First-principles data

Formula  Space group  Functional  Result
Sr2MgAg3In4  P-4m2  DFT-r2SCAN  unscreened Drude plasma frequency ħω_p 5.55 eV; minimum unscreened plasma energy over polarizations 4.73 eV; energy of the lowest plasmon mode 10.25 eV; localised surface plasmon Q factor (−ε1/ε2) for 633 nm light 1.6; fraction of incident sunlight absorbed by an opaque specimen 29 %; light transmittance τv of a 10 nm layer 49 %
CeAgIBr4  No. 12  r²SCAN+rVV10  abs(CQ) for I 315 MHz; highest I NQR frequency 93.8 MHz
La2Al  No. 62  DFT-r2SCAN  unscreened Drude plasma frequency ħω_p 2.13 eV; minimum unscreened plasma energy over polarizations 1.79 eV; energy of the lowest plasmon mode 11.44 eV; localised surface plasmon Q factor (−ε1/ε2) for 633 nm light 0.20; fraction of incident sunlight absorbed by an opaque specimen 37 %; light transmittance τv of a 10 nm layer 18 %
Li4CoO4  No. 2  r²SCAN+U  me* at 17° from [01−1] 24 m_0; electron effective mass in a direction tilted 10 degrees from the a axis 35 m_0
SrCaRh2N2  P-4m2  DFT-r2SCAN  V/N 17.3 Å³/atom
Au4Sn2Bi3  No. 12  r²SCAN+rVV10  unscreened Drude plasma frequency ħω_p 6.99 eV; minimum unscreened plasma energy over polarizations 6.82 eV; energy of the lowest plasmon mode 10.16 eV; localised surface plasmon Q factor (−ε1/ε2) for 633 nm light 1.3; fraction of incident sunlight absorbed by an opaque specimen 17 %; light transmittance τv of a 10 nm layer 16 %
MgAuP  No. 156  DFT-r2SCAN  elastic shear modulus 19.1 GPa; modulus of elasticity in tension 52.9 GPa; lateral contraction ratio ν 0.38; mass density 6.94 g/cc; bulk modulus under hydrostatic loading 74.9 GPa; universal anisotropy 4.8
MnPdRhS4  No. 74  DFT-r2SCAN  magnetic moment on the manganese atom 3.22 Bohr magnetons; magnetic moment on the palladium atom -0.28 Bohr magnetons; magnetic moment on the rhodium atom -0.06 Bohr magnetons
CaCrCoP2  No. 119  DFT-r2SCAN  E_f -0.81 eV/atom
Na2LiZnBr5  No. 36  r²SCAN+rVV10  abs(CQ) for Zn 5.62 MHz; highest Zn NQR frequency 1.66 MHz
ScPd2  Pnma  DFT-r2SCAN  Re εr at 633 nm wavelength 3.2; ε2 at 633 nm 17
TlRuTeO6  No. 149  DFT-r2SCAN  electron DOS mass mde 6.7 m_0; effective density of states in the conduction band at 300 K 4.3e+20 cm⁻³; splitting between the lowest CB and the next like-spin CB 0.41 eV; hole eff. mass 2.0 m_0; mh* (DOS) 3.4 m_0; hole effective density of states (Nv) at 300 K 1.6e+20 cm⁻³
Pd2SbO6  P42/mnm  DFT-r2SCAN  magnetic moment 0.00 μB per atom
Mg6AgIn2  No. 12  DFT-r2SCAN  partial DOS of Ag 4d states at EF per eV and Ag atom 0.041; partial DOS of In 5s states at EF per eV and In atom 0.071; partial DOS of In 5p states at EF per eV and In atom 0.50
Y6As5  No. 12  r²SCAN+rVV10  electron occupation of the 4d subshell per yttrium atom 2.0; electron occupation of the 4s subshell per arsenic atom 1.5; occupied As 4s band center relative to the Fermi level -10.93 eV; electron occupation of the 4p subshell per arsenic atom 4.0; occupied As 4p band center relative to the Fermi level -2.88 eV
Hf2MoAu  No. 123  DFT-r2SCAN  Bader volume averaged over Hf sites 14.6 Å3; Bader volume averaged over Mo sites 21.2 Å3; Bader volume averaged over Au sites 24.4 Å3
LaAgAl2  Cmcm  DFT-r2SCAN  CIE L* 77; CIELAB a* -1; b* coordinate in CIELAB colour space 2; CIELAB chroma C* 2
MgGaAlTeSe3  P1  r²SCAN+rVV10 shifted to the HSE06 gap  direct optical absorption onset E_onset at 1 μm⁻¹ 3.03 eV; calculated absorption onset relative to the band gap 0.19 eV; direct optical absorption onset E_onset at 10 μm⁻¹ 3.42 eV; α at 589 nm (direct transitions only) 0.00 per μm; maximum theoretical PV efficiency for a 0.5-micrometer-thick absorber (direct absorption only) 4.6 %
ScMg2Bi  No. 123  DFT-r2SCAN  unscreened Drude plasma frequency ħω_p 5.40 eV; energy of the lowest plasmon mode 12.78 eV; fraction of incident sunlight absorbed by an opaque specimen 40 %; light transmittance τv of a 10 nm layer 25 %; hyperbolic bandwidth 0.00 eV; mean imaginary part of the interband dielectric function from 800 to 2500 nm 21
TaWMo6  No. 123  DFT-r2SCAN  ε2^inter(0.5 eV) 63; ε2^inter(0.75 eV) 31; ε2^inter(1 eV) 30; ε2^inter(1.25 eV) 31; ε2^inter(1.5 eV) 34; ε2^inter(2 eV) 27
CsKCuSb  No. 63  DFT-r2SCAN  non-SOC r2SCAN band gap 0.82 eV
Ca5Ge4  C2/m  DFT-r2SCAN  46 component of the elastic stiffness tensor in Voigt notation 1.3 GPa
Pb6O4(BO3)(NO3)  Pmmn  r²SCAN+rVV10  mass density 7.84 g/cc
KRuP  No. 129  r²SCAN+rVV10  wavelength of the reflectance dip 720 nm; reflectance at the dip minimum 25 %